Simulation summary

Formula & System & Functional & Remark & Arrhenius activation energy of molecular desorption at 250 °C [eV] & log10(k$_{des}$/s⁻¹) for molecular desorption at 150 °C & log10(k$_{des}$/s⁻¹) for molecular desorption at 250 °C & log10(k$_{des}$/s⁻¹) for molecular desorption at 350 °C & log10(k$_{des}$/s⁻¹) for molecular desorption at 450 °C \\
\hline
SiOCH, modeled as methylated amorphous SiO$_2$ with 2.8 Si-CH$_3$ and 1.4 OH per nm² & 1,3-diisopropylimidazol-2-ylidene adsorbed, 1.45 nm² cell & transition-state theory on optB88-vdW//r²SCAN+rVV10 & not checked against measurements; one patch of a glass that a learned potential made; the slab may have a lower form & 0.99 & 6.8 & 9.0 & 10.6 & 11.6 \\